First-principles data

Compound	Space group	System	Method	Result
Pt3Ge	C2/m	(11-1) surface, outermost layer Pt, subsurface PtGe	r2SCAN	change in distance of the outermost Pt atoms from the slab midplane on relaxation -0.23 angstrom
NaBC4O8	Cmcm	(100) surface, ending in O over O and C	r2SCAN	change in distance of the outermost O atoms from the slab midplane on relaxation -0.04 angstrom
brannerite-type copper(II) metavanadate	C2/m	(111) surface, outermost layer O, subsurface 2 O	r2SCAN	change in distance of the outermost O atoms from the slab midplane on relaxation 0.76 angstrom
In2Pd4LaSr	P-6m2	(0001) surface, outermost layer a half-occupied layer of Sr, subsurface Pd	r2SCAN	change in distance of the outermost Sr atoms from the slab midplane on relaxation -0.25 angstrom
CuBiSF2	Cmcm	(130) surface, outermost layer S, subsurface Bi	r2SCAN	change in distance of the outermost S atoms from the slab midplane on relaxation 0.05 angstrom
rock-salt CaSe	Fm-3m	(100) surface, ending in CaSe over CaSe	r2SCAN+rVV10	change in distance of the outermost Ca atoms from the slab midplane on relaxation -0.08 angstrom; change in distance of the outermost Se atoms from the slab midplane on relaxation 0.05 angstrom
SnNbTi	Cmcm	(001) surface, outermost layer SnNbTi, subsurface SnNbTi	r2SCAN	change in distance of the outermost Ti atoms from the slab midplane on relaxation -0.10 angstrom; change in distance of the outermost Nb atoms from the slab midplane on relaxation -0.14 angstrom; change in distance of the outermost Sn atoms from the slab midplane on relaxation 0.17 angstrom
IrLa6O12	R-3	(0001) surface, outermost layer 3 O, subsurface 3 O and 3 La	r2SCAN	change in distance of the outermost O atoms from the slab midplane on relaxation -0.18 angstrom